Pm-3m MgPd(110) on P42/nmc ZrO2(100); r2SCAN+rVV10 (remark: this method failed a lab check: work of separation); work of separation per unit area 1.26 J/m2
ZnO(000-1) covered by Ni₂In; r2SCAN with HSE06 band edges (remark: this method failed its lab check); n-type SBH -0.01 eV; p-type SBH 2.51 eV